## Cu2InAlSe4 (space group I-42m), electrons
r2SCAN + spin-orbit coupling results
remark: The undoped crystal's own electrons and holes change the coefficient by 10 μV/K or more up to 10¹⁸ per cm³ at 600 K and up to 10¹⁹ at 900 K, and the second set's often at heavier doping and lower temperature too. Those values hang on the gap, and on giving electrons and holes the same relaxation time. r2SCAN usually makes a gap too narrow. HSE06 gives these bands a gap of 1.14 eV
Seebeck coefficient at 600 K and a carrier concentration of 1e+18 cm⁻³: -277 uV/K
Seebeck coefficient at 600 K and a carrier concentration of 1e+19 cm⁻³: -136 uV/K
Seebeck coefficient at 600 K and a carrier concentration of 1e+20 cm⁻³: -66 uV/K

## ordered Ba0.5Sr0.5Te2 (space group P4/nbm), hole-type charge carriers
HSE06 + spin-orbit coupling results
Seebeck coefficient at 600 K and a carrier concentration of 1e+18 cm⁻³: 495 uV/K
Seebeck coefficient at 600 K and a carrier concentration of 1e+19 cm⁻³: 300 uV/K
Seebeck coefficient at 600 K and a carrier concentration of 1e+20 cm⁻³: 127 uV/K